Relaxed structures from a DFT study of O on P's site at the P core of the 90° Shockley partial in InP (F-43m)

They can include metastable forms and reference structures, such as a clean host or a free molecule. Learned potentials proposed many of the starting structures, and made any amorphous part.

The defect in the dipole's cell (In288OP287, charge +1, net moment 2 μB), relaxed in r2SCAN:
576
Lattice="20.4103 -20.5032 0.021 22.9027 20.5032 -0.0398 0 0 16.707" pbc="T T T"
P 21.234 -17.526 0.022
In 23.622 -16.659 0.016
P 16.283 -14.094 0.026
In 18.698 -13.24 0.019
P 11.419 -10.69 0.028
P 18.674 -10.678 0.011
In 13.84 -9.811 0.008
In 8.949 -6.409 0.023
P 8.857 -3.843 0.022
In 3.959 -3.002 0.015
P 3.569 -0.452 0.04
P 19.335 -0.444 -0.008
P 39.611 -0.433 0.028
In 1.121 0.422 0.008
In 8.176 0.436 0.047
P 36.89 2.959 0.027
In 39.3 3.847 0.001
In 17.389 3.92 -0.012
P 31.899 6.318 0.028
P 24.6 6.41 -0.016
P 17.44 6.46 -0.004
In 27.028 7.241 -0.009
In 34.317 7.224 0.005
In 19.836 7.296 -0.015
P 19.836 9.846 -0.002
P 27.053 9.806 -0.008
In 29.477 10.644 0.011
In 15.032 10.684 0.023
In 22.235 10.696 -0.012
P 29.44 13.216 -0.008
P 22.175 13.254 -0.007
In 17.352 14.1 0.025
In 24.581 14.094 -0.014
P 24.451 16.654 -0.021
In 19.586 17.525 0.014
P 37.622 -3.85 0.08
In 33.024 -2.893 0.102
O 33.131 -0.759 0.102
In 37.148 0.398 0.097
In 31.891 3.734 0.079
P 14.971 13.234 0.078
In 14.556 0.602 0.197
In 12.051 0.634 1.431
P 12.745 -3.723 1.948
In 12.667 -6.317 2.042
P 30.362 -0.544 1.968
P 22.965 -0.427 2.044
In 25.432 0.427 1.972
P 25.722 2.98 2.042
P 11.441 3.065 2.006
In 28.19 3.789 2.042
In 6.757 3.901 2.037
In 13.804 3.977 2.039
In 9.069 7.31 2.03
P 17.637 -17.503 2.122
In 20.04 -16.649 2.113
P 19.92 -14.094 2.102
P 27.095 -14.062 2.073
In 15.042 -13.263 2.116
In 22.32 -13.237 2.093
P 15.041 -10.682 2.102
P 22.288 -10.682 2.087
P 29.453 -10.659 2.067
In 31.863 -9.86 2.073
In 10.215 -9.801 2.123
In 17.466 -9.822 2.101
In 24.686 -9.816 2.082
P 17.517 -7.253 2.1
P 24.723 -7.263 2.075
P 31.831 -7.327 2.066
P 10.232 -7.206 2.107
In 19.945 -6.401 2.089
In 27.124 -6.411 2.068
P 27.246 -3.859 2.052
P 5.215 -3.843 2.114
P 20.1 -3.839 2.09
In 7.637 -2.97 2.142
In 22.531 -2.965 2.067
In 29.65 -3.019 2.054
In 15.278 -2.943 2.062
P 15.86 -0.443 2.14
P 35.798 -0.436 2.144
In 33.007 0.149 2.059
In 4.757 0.429 2.128
In 18.252 0.434 2.113
In 40.85 0.446 2.074
P 33.147 2.761 2.128
P 4.403 2.974 2.084
P 18.5 2.989 2.077
In 35.59 3.735 2.108
In 20.902 3.859 2.072
P 35.527 6.327 2.088
P 21.001 6.415 2.075
P 28.254 6.362 2.067
P 13.848 6.501 2.073
In 30.699 7.18 2.131
In 16.252 7.301 2.082
In 23.407 7.275 2.072
P 16.238 9.844 2.097
P 23.432 9.835 2.078
P 30.712 9.775 2.096
In 18.632 10.692 2.085
In 25.846 10.679 2.079
P 18.571 13.241 2.093
P 25.805 13.244 2.078
In 20.96 14.1 2.082
In 28.222 14.092 2.081
P 20.825 16.654 2.078
In 23.214 17.508 2.066
P 22.861 20.059 2.055
In 34.164 -6.359 2.16
In 36.412 -2.93 2.154
P 7.223 -0.417 2.228
P 34.043 -3.79 2.267
P 12.188 -0.405 3.852
In 29.013 0.373 3.943
P 30.643 -4.063 4.139
In 26.112 -2.975 4.131
In 11.602 -2.913 4.097
P 26.56 -0.444 4.078
P 39.654 -0.418 4.145
In 37.194 0.444 4.091
P 29.397 2.909 4.139
P 14.913 2.988 4.115
In 24.516 3.848 4.13
In 10.309 3.978 4.098
P 10.268 6.505 4.117
In 27.043 7.254 4.148
P 21.237 -17.521 4.202
In 23.625 -16.654 4.192
P 16.297 -14.087 4.199
P 23.511 -14.104 4.183
In 18.711 -13.237 4.191
In 25.899 -13.242 4.172
P 11.421 -10.704 4.204
P 18.685 -10.677 4.184
P 25.856 -10.696 4.169
In 28.249 -9.857 4.159
In 13.83 -9.785 4.182
In 21.096 -9.823 4.177
P 21.144 -7.264 4.171
P 28.245 -7.324 4.16
P 13.859 -7.193 4.159
In 30.655 -6.573 4.171
In 16.31 -6.374 4.186
In 23.551 -6.396 4.161
In 9.021 -6.293 4.197
P 37.667 -3.857 4.181
P 16.429 -3.806 4.191
P 23.7 -3.84 4.15
P 9.05 -3.677 4.197
In 3.933 -3.015 4.194
In 18.901 -2.965 4.171
P 3.547 -0.465 4.178
P 19.351 -0.43 4.226
In 1.132 0.431 4.174
In 14.649 0.428 4.198
In 21.795 0.437 4.155
P 22.088 2.989 4.15
P 36.892 2.994 4.194
P 7.923 3.123 4.153
In 17.316 3.849 4.155
In 39.31 3.857 4.169
P 31.915 6.224 4.206
P 17.403 6.407 4.166
P 24.616 6.412 4.151
In 34.309 7.205 4.177
In 12.667 7.324 4.159
In 19.804 7.264 4.161
P 19.82 9.819 4.167
P 27.078 9.828 4.16
P 12.642 9.856 4.158
In 15.036 10.696 4.171
In 22.219 10.679 4.166
In 29.505 10.689 4.172
P 14.984 13.243 4.186
P 22.165 13.237 4.168
P 29.502 13.279 4.162
In 17.369 14.096 4.173
In 24.569 14.082 4.164
P 24.433 16.64 4.157
In 19.619 17.538 4.157
In 8.261 0.614 4.328
In 31.924 3.588 4.254
In 32.906 -3.045 4.469
P 32.301 -0.59 5.08
In 10.963 0.628 5.798
P 30.236 -0.643 5.935
P 29.451 -10.668 6.25
In 27.108 -6.44 6.249
P 27.194 -3.892 6.237
P 20.104 -3.843 6.247
In 29.591 -3.116 6.209
In 22.533 -2.971 6.235
P 36.207 -0.478 6.227
P 22.968 -0.434 6.233
In 25.401 0.445 6.175
In 40.863 0.443 6.225
P 18.48 2.986 6.244
P 25.706 2.993 6.222
P 11.434 3.086 6.191
In 20.895 3.847 6.232
In 28.159 3.822 6.199
In 13.852 3.888 6.226
P 13.837 6.435 6.231
P 20.997 6.408 6.246
P 28.245 6.386 6.238
In 9.069 7.299 6.217
In 16.232 7.286 6.249
In 23.407 7.263 6.238
In 25.845 10.666 6.248
P 18.571 13.224 6.25
P 25.798 13.23 6.249
In 28.215 14.074 6.246
P 20.824 16.653 6.245
In 23.214 17.511 6.246
P 22.887 20.067 6.234
P 17.622 -17.509 6.304
In 20.031 -16.656 6.293
P 19.914 -14.099 6.284
P 27.092 -14.064 6.271
In 15.075 -13.226 6.285
In 22.316 -13.245 6.275
P 15.054 -10.656 6.269
P 22.281 -10.689 6.269
In 31.855 -9.857 6.275
In 10.214 -9.801 6.286
In 17.48 -9.815 6.27
In 24.678 -9.826 6.257
P 17.528 -7.253 6.26
P 24.707 -7.275 6.255
P 31.847 -7.326 6.277
P 10.228 -7.207 6.285
In 34.238 -6.501 6.337
In 19.953 -6.4 6.257
In 12.664 -6.322 6.267
P 5.203 -3.865 6.273
P 12.732 -3.725 6.265
In 7.621 -2.984 6.265
In 36.523 -3.023 6.289
In 15.242 -2.92 6.296
P 7.057 -0.461 6.303
In 4.654 0.432 6.273
In 18.104 0.442 6.292
P 4.397 2.982 6.261
In 35.661 3.832 6.303
In 6.759 3.899 6.272
P 35.566 6.396 6.272
In 30.693 7.192 6.258
P 16.226 9.835 6.256
P 23.429 9.825 6.251
P 30.709 9.783 6.256
In 18.626 10.674 6.252
In 20.958 14.097 6.254
P 34.203 -3.97 6.427
P 15.624 -0.374 6.401
P 33.256 2.893 6.414
In 33.875 0.401 6.803
P 10.533 -0.474 8.069
In 29.122 0.418 8.118
P 26.627 -0.434 8.225
P 25.876 -10.659 8.346
In 28.276 -9.811 8.337
P 28.301 -7.263 8.338
P 13.887 -7.231 8.336
In 23.541 -6.397 8.341
P 30.786 -3.87 8.329
P 16.474 -3.84 8.342
P 23.685 -3.838 8.33
In 11.275 -2.956 8.268
In 18.924 -2.981 8.339
In 26.094 -2.958 8.31
P 39.77 -0.451 8.346
P 19.335 -0.442 8.337
In 21.762 0.442 8.3
In 37.376 0.4 8.279
P 7.943 2.989 8.332
P 22.07 2.991 8.325
P 29.399 2.96 8.279
P 15.011 3.11 8.335
In 10.287 3.938 8.295
In 17.388 3.924 8.337
In 24.499 3.853 8.309
P 24.602 6.41 8.331
P 10.257 6.467 8.299
P 17.435 6.466 8.339
In 27.031 7.241 8.331
In 12.664 7.27 8.32
In 19.834 7.296 8.337
P 12.65 9.802 8.323
P 19.83 9.847 8.346
P 27.052 9.806 8.341
In 29.48 10.635 8.349
In 22.232 10.693 8.341
P 29.439 13.21 8.34
P 22.171 13.251 8.345
In 24.579 14.09 8.34
P 24.451 16.651 8.335
P 21.236 -17.526 8.382
In 23.624 -16.657 8.374
P 16.286 -14.091 8.38
P 23.519 -14.102 8.363
In 18.702 -13.239 8.373
In 25.899 -13.204 8.35
P 11.418 -10.684 8.384
P 18.675 -10.677 8.364
In 13.839 -9.808 8.362
In 21.087 -9.822 8.356
P 21.132 -7.262 8.351
In 8.946 -6.409 8.376
In 16.33 -6.399 8.351
In 30.703 -6.428 8.353
P 37.695 -3.922 8.37
P 8.853 -3.843 8.375
In 3.959 -3.007 8.371
P 3.58 -0.455 8.403
In 1.139 0.424 8.383
In 8.17 0.431 8.403
P 36.895 2.936 8.386
In 31.882 3.758 8.419
In 39.301 3.852 8.361
P 31.891 6.338 8.375
In 34.313 7.232 8.357
In 15.046 10.64 8.364
P 15.005 13.179 8.408
In 17.389 14.038 8.351
In 19.64 17.496 8.351
In 14.559 0.601 8.549
In 33.194 -3.089 8.582
P 33.951 -0.635 9.25
In 12.054 0.629 9.782
P 35.988 -0.628 10.185
P 12.745 -3.721 10.301
P 30.001 -0.502 10.296
In 25.372 0.442 10.307
P 27.089 -14.07 10.428
In 22.316 -13.242 10.448
P 22.282 -10.687 10.441
P 29.445 -10.677 10.422
In 31.858 -9.899 10.425
In 24.68 -9.822 10.435
P 31.839 -7.37 10.421
P 24.711 -7.27 10.427
In 19.936 -6.406 10.44
In 27.11 -6.42 10.417
In 12.667 -6.315 10.396
P 27.211 -3.866 10.397
P 20.083 -3.844 10.439
In 22.51 -2.969 10.411
In 29.61 -3.044 10.398
In 15.28 -2.941 10.416
P 22.925 -0.428 10.39
P 4.402 2.969 10.441
P 18.501 2.992 10.428
P 25.707 2.986 10.392
P 11.442 3.059 10.358
In 28.17 3.805 10.393
In 6.755 3.893 10.392
In 20.905 3.858 10.424
In 13.805 3.97 10.391
P 35.509 6.302 10.438
P 20.999 6.417 10.429
P 28.245 6.374 10.42
P 13.848 6.494 10.426
In 9.063 7.295 10.383
In 16.255 7.287 10.437
In 23.409 7.271 10.425
P 23.428 9.833 10.433
P 30.708 9.79 10.448
In 18.635 10.677 10.444
In 25.845 10.674 10.432
P 25.8 13.24 10.434
In 20.964 14.088 10.443
In 28.22 14.086 10.433
P 20.833 16.644 10.445
In 23.22 17.503 10.428
P 22.862 20.054 10.428
P 17.633 -17.511 10.482
In 20.039 -16.654 10.472
P 19.915 -14.1 10.458
In 15.026 -13.278 10.467
P 15.033 -10.694 10.456
In 10.215 -9.795 10.476
In 17.458 -9.831 10.453
P 17.509 -7.261 10.453
P 10.231 -7.202 10.461
In 34.223 -6.556 10.545
P 5.212 -3.848 10.472
In 36.513 -3.139 10.474
In 7.633 -2.973 10.498
P 15.864 -0.441 10.493
In 4.753 0.424 10.496
In 18.259 0.436 10.464
In 40.852 0.442 10.46
In 35.543 3.701 10.454
In 30.684 7.202 10.474
P 16.241 9.828 10.457
P 18.576 13.226 10.456
P 7.219 -0.421 10.587
P 33.028 2.874 10.571
P 34.169 -4.029 10.695
In 32.308 0.41 10.897
P 12.19 -0.405 12.206
In 28.8 0.415 12.343
In 23.623 -16.659 12.548
P 23.505 -14.11 12.538
In 18.691 -13.256 12.545
In 25.893 -13.25 12.526
P 18.671 -10.694 12.537
P 25.847 -10.705 12.522
In 28.24 -9.871 12.512
In 13.829 -9.787 12.536
In 21.082 -9.836 12.53
P 21.127 -7.277 12.523
P 28.229 -7.338 12.507
P 13.858 -7.196 12.513
In 30.643 -6.611 12.509
In 16.309 -6.376 12.54
In 23.532 -6.408 12.512
P 30.61 -4.098 12.465
P 23.661 -3.852 12.498
P 16.428 -3.808 12.545
In 18.899 -2.967 12.528
In 26.064 -2.989 12.475
In 11.604 -2.913 12.451
P 3.532 -0.468 12.544
P 26.413 -0.445 12.452
P 39.544 -0.438 12.473
In 21.795 0.435 12.522
In 37.047 0.409 12.468
P 29.348 2.928 12.509
P 14.915 2.987 12.47
P 22.086 2.987 12.507
P 36.844 2.956 12.534
P 7.923 3.117 12.507
In 17.318 3.847 12.511
In 24.513 3.844 12.493
In 39.281 3.826 12.518
In 10.31 3.969 12.451
P 17.404 6.404 12.527
P 24.615 6.408 12.508
P 10.266 6.495 12.471
In 34.307 7.206 12.532
In 12.666 7.307 12.514
In 19.805 7.264 12.521
In 27.042 7.252 12.513
P 12.642 9.836 12.514
P 19.816 9.822 12.535
P 27.076 9.826 12.517
In 22.218 10.678 12.525
In 29.5 10.693 12.528
P 22.16 13.237 12.535
P 29.501 13.281 12.517
In 24.565 14.08 12.524
P 24.426 16.639 12.526
In 19.623 17.526 12.522
P 21.235 -17.528 12.56
P 16.273 -14.115 12.551
P 11.419 -10.704 12.557
In 9.022 -6.291 12.552
P 37.686 -3.892 12.589
P 9.051 -3.676 12.551
In 3.928 -3.018 12.554
P 19.35 -0.432 12.584
In 1.11 0.423 12.555
In 14.651 0.427 12.551
P 31.881 6.31 12.59
In 15.049 10.639 12.556
P 15.011 13.173 12.61
In 17.381 14.059 12.552
In 32.903 -3.162 12.737
In 8.264 0.61 12.682
In 31.851 3.72 12.673
P 32.18 -0.689 13.293
P 30.152 -0.664 14.225
In 10.968 0.629 14.154
In 29.535 -3.149 14.524
P 11.435 3.087 14.547
P 17.606 -17.52 14.649
In 20.019 -16.668 14.643
P 19.901 -14.111 14.636
P 27.091 -14.066 14.624
In 22.304 -13.254 14.628
In 15.058 -13.248 14.64
P 15.046 -10.673 14.621
P 22.27 -10.698 14.621
P 29.448 -10.672 14.602
In 31.854 -9.865 14.624
In 10.216 -9.8 14.642
In 17.471 -9.826 14.624
In 24.668 -9.836 14.609
P 17.523 -7.262 14.614
P 24.689 -7.286 14.604
P 31.833 -7.335 14.623
P 10.229 -7.206 14.638
In 27.089 -6.454 14.595
In 19.948 -6.407 14.613
In 12.665 -6.321 14.621
P 5.206 -3.865 14.628
P 27.144 -3.907 14.574
P 20.1 -3.849 14.605
P 12.734 -3.725 14.619
In 7.623 -2.983 14.62
In 22.529 -2.977 14.602
P 36.085 -0.49 14.646
P 22.956 -0.439 14.613
In 4.657 0.431 14.626
In 25.384 0.444 14.603
In 40.736 0.422 14.601
P 4.4 2.98 14.614
P 18.48 2.983 14.602
P 25.693 2.991 14.595
In 20.895 3.844 14.592
In 28.145 3.815 14.593
In 6.761 3.897 14.625
In 13.853 3.887 14.582
P 13.838 6.434 14.59
P 20.998 6.405 14.603
P 28.238 6.382 14.609
P 35.547 6.361 14.62
In 9.068 7.295 14.569
In 16.236 7.276 14.618
In 23.408 7.261 14.596
P 16.232 9.823 14.648
P 23.431 9.823 14.607
P 30.702 9.806 14.623
In 18.625 10.683 14.625
In 25.846 10.665 14.605
P 18.563 13.237 14.65
P 25.8 13.229 14.605
In 20.95 14.106 14.621
In 28.216 14.074 14.602
P 20.804 16.666 14.628
In 23.196 17.519 14.611
P 22.802 20.068 14.592
In 34.21 -6.481 14.704
In 36.486 -3.028 14.663
In 15.245 -2.919 14.652
P 7.06 -0.461 14.659
In 18.105 0.439 14.652
In 35.61 3.787 14.661
In 30.671 7.226 14.655
P 34.151 -3.935 14.777
P 15.623 -0.374 14.757
P 33.204 2.833 14.763
In 33.684 0.287 15.061
P 10.536 -0.474 16.422
P 30.703 -3.896 16.643
In 11.278 -2.956 16.621
P 26.706 -0.444 16.602
In 29.258 0.352 16.567
P 29.418 2.921 16.646
In 10.29 3.946 16.65
P 23.516 -14.104 16.714
In 25.895 -13.208 16.703
P 25.869 -10.664 16.698
In 21.087 -9.822 16.71
In 28.268 -9.819 16.688
P 21.134 -7.262 16.706
P 28.278 -7.274 16.684
P 13.888 -7.233 16.689
In 16.331 -6.401 16.706
In 23.545 -6.397 16.698
In 30.675 -6.442 16.694
P 16.477 -3.841 16.698
P 23.698 -3.838 16.69
In 18.928 -2.984 16.7
In 26.112 -2.958 16.679
In 21.761 0.438 16.679
P 7.946 2.993 16.686
P 22.068 2.987 16.686
P 15.01 3.111 16.692
In 24.495 3.853 16.682
P 10.26 6.475 16.654
In 12.666 7.283 16.675
P 12.647 9.817 16.68
